Simulation summary

When an ultrathin sheet of Ga$_{4}$Se$_{3}$S [Cm] (2L) is calculated with LDA, the electron effective mass is 0.16 mₑ.
When BaSr$_{3}$O$_{3}$ [R3m] is calculated with r2SCAN, the electron effective mass is 0.38 mₑ.
When SrZn2F6 [P-31m] is calculated with r2SCAN+D3(BJ)-ATM, the electron effective mass is 0.53 mₑ.
When Cu$_{4}$C$_{4}$N$_{4}$Se$_{3}$S [Cm] is calculated with r2SCAN (remark: doubtful), the electron effective mass is 1.02 mₑ.